a-SiO2 (4.1 OH/nm²), WCl5 adsorbed on a full inhibitor layer of (dimethylamino)trimethylsilane (bound by SiMe3(NMe2) + H* → SiC3H9* + C2H7N; 2.8 per nm²), 1.45 nm² supercell by r²SCAN+rVV10 (remark: one patch of a glass that a learned potential made; the slab has a lower form) → closest Cl···H contact, Cl of the molecule to H of an inhibitor 2.74 Å, height of the precursor's W relative to the undisturbed layer's topmost non-H atom 1.0 Å, net Bader charge on the adsorbed molecule 0.00 e
bare (110) face of tungsten, HfCl4 adsorbed on a full inhibitor layer of pyrrole (bound by pyrrole → C4H4N* + ½ H2; 4.7 per nm²), 1.48 nm² supercell by r²SCAN+rVV10 → closest Cl···H contact, Cl of the molecule to H of an inhibitor 2.72 Å, height of the precursor's Hf relative to the undisturbed layer's topmost non-H atom 1.2 Å, net Bader charge on the adsorbed molecule -0.02 e
clean C54-TiSi2(001) surface, MoCl5 adsorbed on a full inhibitor layer of aniline (bound by aniline → C6H6N* + H*; 4.5 per nm²), less one molecule per cell,, 1.57 nm² supercell by r²SCAN+rVV10 (remark: the slab has a lower form) → closest Cl···H contact, Cl of the molecule to H of an inhibitor 2.39 Å, minimum interatomic distance between Cl of the adsorbed molecule and Ti of the substrate surface 2.52 Å, height of the precursor's Mo relative to the undisturbed layer's topmost non-H atom -1.4 Å, net Bader charge on the adsorbed molecule -0.81 e
a-Ta2O5 (4.7 OH/nm²), HfCl4 adsorbed on a full inhibitor layer of (dimethylamino)trimethylsilane (bound by SiMe3(NMe2) + H* → SiC3H9* + C2H7N; 3.9 per nm²), 1.27 nm² supercell by r²SCAN+rVV10 (remark: one patch of a glass that a learned potential made; the slab has a lower form) → closest Cl···H contact, Cl of the molecule to H of an inhibitor 2.93 Å, height of the precursor's Hf relative to the undisturbed layer's topmost non-H atom 1.4 Å, net Bader charge on the adsorbed molecule 0.01 e
bare (110) face of molybdenum, MoOCl4 adsorbed on a full inhibitor layer of butylphosphonic acid (bound by BuPO3H2 → PC4H10O3* + ½ H2; 5.9 per nm²), less one molecule per cell,, 1.54 nm² supercell by r²SCAN+rVV10 (remark: the adsorbed precursor is ionized, so this holds only at about one per cell; the reference layer relaxed to a lower form) → closest Cl···H contact, Cl of the molecule to H of an inhibitor 2.58 Å, height of the precursor's Mo relative to the undisturbed layer's topmost non-H atom 1.6 Å, net Bader charge on the adsorbed molecule -0.88 e
bare (111) face of copper, MoCl5 adsorbed on a full inhibitor layer of butylphosphonic acid (bound by BuPO3H2 → PC4H10O3* + ½ H2; 5.4 per nm²), 1.48 nm² supercell by r²SCAN+rVV10 (remark: the adsorbed precursor is ionized, so this holds only at about one per cell) → closest Cl···H contact, Cl of the molecule to H of an inhibitor 2.63 Å, height of the precursor's Mo relative to the undisturbed layer's topmost non-H atom 2.6 Å, net Bader charge on the adsorbed molecule -0.48 e
bare (0001) face of ruthenium, dichlorobis(cyclopentadienyl)hafnium adsorbed on a full inhibitor layer of acetic acid (bound by AcOH → C2H3O2* + ½ H2; 7.6 per nm²), 1.57 nm² supercell by r²SCAN+rVV10 → closest Cl···H contact, Cl of the molecule to H of an inhibitor 2.95 Å, height of the precursor's Hf relative to the undisturbed layer's topmost non-H atom 4.3 Å, net Bader charge on the adsorbed molecule 0.00 e
bare TiN(100), MoOCl4 adsorbed on a full inhibitor layer of acetic acid (bound by AcOH → C2H3O2* + ½ H2; 5.6 per nm²), 1.78 nm² cell by r²SCAN+rVV10 (remark: the adsorbed precursor is ionized, so this holds only at about one per cell) → closest Cl···H contact, Cl of the molecule to H of an inhibitor 2.75 Å, height of the precursor's Mo relative to the undisturbed layer's topmost non-H atom 2.1 Å, net Bader charge on the adsorbed molecule -0.91 e
amorphous Al2O3 with 7.2 OH per nm², WCl5 adsorbed on a full inhibitor layer of acetylacetone (enol) (bound by Hacac + OH* → C5H7O2* + H2O; 3.6 per nm²), 1.11 nm² cell by r²SCAN+rVV10 (remark: one patch of a glass that a learned potential made; the slab has a lower form) → closest Cl···H contact, Cl of the molecule to H of an inhibitor 2.62 Å, height of the precursor's W relative to the undisturbed layer's topmost non-H atom 1.8 Å, net Bader charge on the adsorbed molecule -0.22 e
amorphous Si3N4 with 4.3 NH2 and 4.3 NH per nm², MoCl5 adsorbed on a full inhibitor layer of benzoic acid (bound by PhCOOH + NH2* → C7H5O2* + NH3; 4.3 per nm²), 1.16 nm² cell by r²SCAN+rVV10 (remark: one patch of a glass that a learned potential made; the slab has a lower form) → closest Cl···H contact, Cl of the molecule to H of an inhibitor 2.84 Å, height of the precursor's Mo relative to the undisturbed layer's topmost non-H atom 2.0 Å, net Bader charge on the adsorbed molecule -0.27 e